At the HSE06-D3(BJ) on r²SCAN+rVV10 geometries level, one Ne atom on free-standing pristine hexagonal bilayer SiO2 (remark: r2SCAN+rVV10 missed its lab check on the few such cases measured; partly strain, at r2SCAN+rVV10's lattice constant) shows a saddle-point energy for passage through the sheet, referenced to the gas phase of 0.271 eV, a through-plane migration barrier (physisorbed state → TS) of 0.306 eV and a barrier height from the potential well within the aperture to the top of the permeation energy profile of 0.297 eV.